compound	symmetry	system	method	remark	result
Fe₄Pd₄Pt₅	I4/m	-	vdW-DF	-	magnetic moment 1.17 μB/atom
MnPd3Co3Pt	P4mm	on the lattice of MnFe3Co3Pt	PBEsol	-	density of states within about 0.2 eV of the Fermi level 1.077 states/eV per atom; spin polarisation near the Fermi level -20.48 %; largest spin moment on one atom 3.051 μB
Pb₃Mg₂Se₅	R-3m	-	PBEsol	-	formation energy -0.79 eV/atom
TcCuF6	R-3	+0.75% biaxial strain in the (0001) plane	PBEsol	doubtful: the average over energy may be far from the value at the Fermi level itself, and can even change the other way	density of states within about 0.2 eV of the Fermi level 1.533 states/eV per atom
MgLa₂CoC	P4/mmm	pressurized to 4 GPa	HSE06	-	calculated band gap 0.00 eV
FePt₅	C2/m	+2% (100) biaxial strain	MEAM (force field)	-	volume 14.7 Å³/atom
copper aluminum ditelluride	Fdd2	-	MACE-MPA-0 (machine-learned potential)	-	volume 28.3 Å³/atom
Cs2MoI3Br3	P-3m1	-1% biaxial strain in the (0001) plane	HSE06	-	magnetic moment 0.22 μB/atom
V₄TiSSe₉	P3m1	-	rVV10	-	volume 20.9 Å³/atom
Mg₃Y₄Ga	P4/mmm	-	r²SCAN	-	density of states within about 0.2 eV of the Fermi level 0.868 states/eV per atom
BeHg₃SeTe₃	Amm2	-	PBEsol	-	lowest optical phonon at the zone centre (negative if imaginary) 18.04 cm⁻¹
MgPb₄SSe₄	I4/m	-1% (001) biaxial strain	HSE06	-	calculated band gap 1.29 eV
Mg₂PtAl	P6₃/mmc	-	LDA	-	density of states within about 0.2 eV of the Fermi level 0.281 states/eV per atom
Mn3Si	Pm-3m	-	PET-OMat-S (machine-learned potential)	-	longitudinal speed of sound in a polycrystal 5.356 km/s; transverse speed of sound in a polycrystal 3.154 km/s; elastic Debye temperature 458.9 K
Ba2CoPO6	Fm-3m	spins alternating (001) planes	LDA	-	magnetic moment 0.00 μB/atom
Rb₂MgMnF₆	P4/mmm	under biaxial strain of +1.5% in the (001) plane, other dimensions fixed	MACE-MPA-0 (machine-learned potential)	not the ground state	energy relative to the unstrained cell 2.911 meV/atom; mean in-plane stress, positive in tension 1.953 GPa